First-principles data

GGA-PBE predicts that Ba<sub>2</sub>YCu<sub>5</sub>S<sub>6</sub> (C2/m, #12) has a hole mass (harmonic mean over directions) of 0.746 m_e.
GGA-PBE gives an isolated sheet of ordered W<sub>0.5</sub>Mo<sub>0.5</sub>O<sub>3</sub> (uniaxially strained by +0.5% along a shortest lattice vector) a hole mass (harmonic mean over directions) of 1.233 m_e, an energy relative to the unstrained cell of 0.093 meV/atom and a uniaxial stress, positive in tension of 0.799 N/m.